First-principles data

| Formula | Symmetry | Case | Functional | Remark | Result |
|---|---|---|---|---|---|
| Cr1 Ge3 Sm1 | P6₃/mmc | (101̄0) slab, top layer Ge, then Sm | r²SCAN | - | mean E_surf 1.03 J m-2; tensile surface stress averaged over both faces and all in-plane directions 3.1 N/m |
| Ge1 Sc2 Te4 | C2/m | point defect V_Te, atomic position 4i: 0.12, 0, 0.46 | r²SCAN+rVV10 with HSE06 band edges | further charges may be stable | (0/2+) defect level above the top of the valence band 0.67 eV; (0/2+) defect level below the bottom of the conduction band 0.13 eV |
| Ag1 As1 Ga2 Se2 | I4̄m2 | point defect F_Se | r²SCAN+rVV10 with HSE06 band edges | - | (1−/1+) defect level above the top of the valence band 0.41 eV; (1−/1+) defect level below the bottom of the conduction band 0.50 eV |
| ferroelectric LiNbO₃ | - | point defect H_O | HSE06 | further charges may be stable | zero-phonon transition energy for hole capture by the q = 0 defect 4.14 eV; lattice reorganization energy λ (h⁺ capture, initial q = 0) 0.98 eV; mean energy of the phonons coupled to hole capture by a centre of charge 0 90 meV; lower-bound Huang-Rhys factor for capture of a hole by the defect with charge 0 10.9; ΔEb (classical, nonradiative hole capture, q = 0) 2.57 eV; Eem (radiative h⁺ capture, initial charge 0) 3.17 eV |
| Cu4 Ge1 | I4/m | (110) slab, top layer Cu, then Cu and Cu | r²SCAN | - | WF 4.35 eV |
| Ge1 Pt1 Se1 | Pca2₁ | (021) slab, top layer Se, then Pt, Se, a half layer of Ge, Pt and Se, from the bulk band edges | r²SCAN | - | ionization potential (IP) 5.37 eV |
| Cr2 Ta1 | P6₃/mmc | (0001) slab, top layer Ta, then Cr and, on the other side, top layer 3 Cr, then Ta | r²SCAN | - | mean E_surf 3.68 J m-2; tensile surface stress averaged over both faces and all in-plane directions 3.7 N/m |
| Au1 Si3 Sr1 | I4mm | (001) slab, top layer a half layer of Sr, then Si and, on the other side, top layer a half layer of Sr, then Au | r²SCAN | - | mean E_surf 1.09 J m-2; tensile surface stress averaged over both faces and all in-plane directions 0.0 N/m |
| Ag6 Bi1 F12 | P1̄ | - | r²SCAN | - | NN Ag–F separation 2.08 Å; NN Bi–F separation 2.19 Å |
| ordered inverse spinel Zn₂TiO₄ | - | point defect Oᵢ | r²SCAN with HSE06 band edges | - | (1+/2+) defect level above the top of the valence band 0.78 eV; (1+/2+) defect level below the bottom of the conduction band 3.38 eV; (1−/0) defect level above the top of the valence band 2.65 eV; (1−/0) defect level below the bottom of the conduction band 1.51 eV; (2−/1−) defect level above the top of the valence band 2.96 eV; (2−/1−) defect level below the bottom of the conduction band 1.20 eV |
| diamond cubic Si | Fd-3m | interstitial As | r²SCAN with HSE06 band edges | - | no. of unpaired e⁻ (charge +1) 0.00; no. of unpaired e⁻ (charge 0) 1; no. of unpaired e⁻ (charge -1) 0.00 |
| Al1 Nb1 Ni2 | Fm3̄m | (100) slab, top layer NbAl, then 2 Ni | r²SCAN | - | WF 4.18 eV |
| Li4 O5 U1 | I4/m | point defect V_O, Wyck. 8h, x/a = 0.09, y/b = 0.71, z/c = 0 | r²SCAN with HSE06 band edges | further charges may be stable | FWHM at 300 K of the luminescence from hole capture by a centre of charge +1 0.65 eV |
| Cu1 O8 Sc1 W2 | P1̄ | (010) slab, top layer a half layer of Cu, then O | r²SCAN | - | surface relaxation Δz of the outer Cu atoms (relative to the slab center, outward positive) -0.01 Å |
| Hg₀.₄₈₆Cd₀.₅₁₄Te | F4̄3m | chemically disordered alloy | HSE06 | - | calculated band gap with SOC 0.47 eV; calculated band gap bowing parameter 0.13 eV |
| O-form P₂O₅ | - | point defect S_O, Wyck. 16b, frac. coords. 0.08 0.31 0.02 | r²SCAN with HSE06 band edges | further charges may be stable | no. of unpaired e⁻ (charge +4) 0.00; no. of unpaired e⁻ (charge +2) 0.00; no. of unpaired e⁻ (charge +1) 1; no. of unpaired e⁻ (charge 0) 0.00 |
| BaGe2 | Pnma | (100) surface, ending in Ba over Ge | r²SCAN | - | surface relaxation Δz of the outer Ba atoms (relative to the slab center, outward positive) -0.30 Å |
| P2 Zn1 | Pna2₁ | (100) slab, top layer Zn, then P | r²SCAN | - | γ_surf 0.61 J m-2 |
| Ba2 O16 Zr7 | R3̄ | point defect Oᵢ | r²SCAN with HSE06 band edges | further charges may be stable | no. of unpaired e⁻ (charge +2) 0.00; no. of unpaired e⁻ (charge 0) 0.00; no. of unpaired e⁻ (charge -1) 1; no. of unpaired e⁻ (charge -2) 0.00 |
| diopside (CaMgSi₂O₆) | - | point defect V_Ca | r²SCAN with HSE06 band edges | - | luminescence band width at 300 K for capture of an electron by the defect with charge -1 0.85 eV |
| O12 P3 Rb1 Zr2 | R3̄c | point defect C_O, at (0.05, 0.21, 0.2), Wyckoff 36f | DD-RSH-CAM | further charges may be stable | (2−/1−) defect level above the top of the valence band 6.78 eV; (2−/1−) defect level below the bottom of the conduction band 2.17 eV |
| SrSe2O5 | P-1 | (100) surface, ending in O over O and 2 Se | r²SCAN | - | E − E_VBM of occupied surface states 0.19 eV; direction-averaged surface stress (tensile positive) 0.3 N/m |
| Cl3 Nd1 O12 | P6₃/m | (101̄0) slab, top layer a half layer of O, then a half layer of O and Cl | r²SCAN | - | surface relaxation Δz of the outer O atoms (relative to the slab center, outward positive) 0.00 Å |
| C3 N1 Ta4 | Pm3̄m | dilute Cu impurity | r²SCAN | it replaces Ta; with a chemical potential of -1.38 eV for the replaced atom | enthalpy of solution from the pure element 1.36 eV |